| compound | theory | remark | common logarithm of an upper bound on the high-pressure-limit rate constant in s⁻¹ at 200 °C | common logarithm of an upper bound on the high-pressure-limit rate constant in s⁻¹ at 300 °C | common logarithm of an upper bound on the high-pressure-limit rate constant in s⁻¹ at 400 °C |
|---|---|---|---|---|---|
| gas-phase reaction Se(tBu)Cl → SeCl + tBu | a collision-limit estimate on PBE0-D3(BJ) | not checked against measurements | -7.0 | -2.5 | 0.7 |